Task: estimate the PBE+D3(BJ) result for ordered Sn0.5Ge2Si0.5N4 in #6 (remark: doubtful).
Answer: hole eff. mass (directional harmonic avg.) 8.117 m₀

Task: estimate the r2SCAN result for Sb2WO6 in Aea2 (-2% biaxial strain in the (010) plane).
Answer: hole eff. mass (directional harmonic avg.) 1.128 m₀

Q: What does LDA give for MgSnS2 in P4mm (remark: doubtful)?
A: The hole eff. mass (directional harmonic avg.) is 0.276 m₀.

Task: estimate the LAK result for CdInAlO4 in R3m (+1.5% biaxial strain in the (0001) plane, other dimensions held) (remark: doubtful).
Answer: hole eff. mass (directional harmonic avg.) 3.697 m₀

Task: estimate the LDA result for Sc2GaAlO6 in R3.
Answer: hole eff. mass (directional harmonic avg.) 1.585 m₀

Task: estimate the PBEsol result for ordered Ge0.5Si0.5O2 in #4 (+0.75% isotropic strain within the (001) plane) (remark: doubtful).
Answer: hole eff. mass (directional harmonic avg.) 2.707 m₀

Task: estimate the LDA result for Li3LaPSb in #156.
Answer: hole eff. mass (directional harmonic avg.) 0.306 m₀

Q: What does PBEsol give for ordered Mg0.6Zn0.4O in #166 (under 4 GPa)?
A: The hole eff. mass (directional harmonic avg.) is 1.157 m₀.

Q: What does LAK give for Cs3BrI2 in #123 (+1% isotropic strain within the (001) plane)?
A: The hole eff. mass (directional harmonic avg.) is 1.143 m₀.

Q: What does PBE give for lead metaantimonate (PbSb2O6) in #166 (remark: doubtful)?
A: The hole eff. mass (directional harmonic avg.) is 2.716 m₀.

Q: What does LAK give for ZrSn3S4Se4 in #156 (-1.2% isotropic strain within the (0001) plane)?
A: The hole eff. mass (directional harmonic avg.) is 0.304 m₀.

Task: estimate the LDA result for Rb2PdC2 in #164 (remark: doubtful).
Answer: hole eff. mass (directional harmonic avg.) 0.664 m₀

Q: What does PBEsol give for trirutile magnesium ditantalate (ε = +3.6% along [001], all other strain components zero)?
A: The hole eff. mass (directional harmonic avg.) is 1.910 m₀, the E_strain is 16.41 meV atom⁻¹ and the tension-positive uniaxial stress is 12.77 GPa.

Task: estimate the PBE result for a two-dimensional structure of ordered MoS1.5Se0.5 (+0.5% equibiaxial in-plane strain) (remark: doubtful).
Answer: hole eff. mass (directional harmonic avg.) 3.060 m₀

Q: What does PBE give for Rb2LiBiCl6 in #123?
A: The hole eff. mass (directional harmonic avg.) is 0.217 m₀.

Q: What does PBEsol give for ordered Sn0.5Si0.5O2 in #5 (-1.5% uniaxial deformation along [010]) (remark: doubtful)?
A: The hole eff. mass (directional harmonic avg.) is 6.223 m₀.